PBEsol predicts that a neutral missing indium atom in InBa5Si2 (I4/mcm) (32-site supercell) has a density of states N(E) averaged over approximately EF ± 0.4 eV of 0.862 states/eV per atom.

rev-vdW-DF2 predicts that the (001) GaCuOS surface (P21/c) (14.7 Å thick) has an E_vac − E_VBM of 5.06 eV.

HSE12+SOC predicts that the (11-20) Sn2AuNi2 surface (P3m1) (6.4 Å thick) has a work function Φ of 4.56 eV.

LDA gives Ru2Ca2O7 (I41/amd) a density of states N(E) averaged over approximately EF ± 0.4 eV of 0.679 states/eV per atom.

TM gives ordered Hf0.75Zr0.25Ru (Pmmm) a density of states N(E) averaged over approximately EF ± 0.4 eV of 0.273 states/eV per atom.

r2SCAN gives carbon at the oxygen position in Sn3La5O (P63/mcm) (substitution level 1/4) a unit-cell parameter a of 9.462 Å, a c-axis lattice parameter of 6.895 Å, an average distance from the impurity site to the 6 nearest atoms of 2.671 Å and a relative change in mean atomic volume of 1.374 %.

PET-MAD-S 1.6 (machine-learned potential) gives Pd3Ag5 (C2/m) a volume of 16.4 Å^3/atom.

PBEsol+D3 gives the (11-20) Cu2MgSe2 surface (R-3m) (15.7 Å thick) a surface energy of 0.97 J/m2.